With MACE-MPA-0 (machine-learned potential), we obtain for Mg2InAl3O8 [Cm] a heat of formation of -2.75 eV atom⁻¹.